{"formula": "Mo2SSe3", "sg": "P3m1", "case": "uniaxial [0001] strain of +1.2%", "xc": "PBE+D3(BJ)", "hole mass (harmonic mean over directions) [m_e]": 1.262, "energy relative to the unstrained cell [meV/atom]": 0.367, "uniaxial stress, positive in tension [GPa]": 0.716}
{"formula": "CsAsBr4", "sg": "Cmmm", "xc": "LDA", "remark": "doubtful", "hole mass (harmonic mean over directions) [m_e]": 1.407}
{"formula": "Cl6CsLiPb2", "sg": "P4/mmm", "xc": "LAK", "hole mass (harmonic mean over directions) [m_e]": 0.198}
{"formula": "GaHgInTe4", "sg": "I-4", "case": "under biaxial strain of +2.25% in the (001) plane", "xc": "LDA", "hole mass (harmonic mean over directions) [m_e]": 0.138}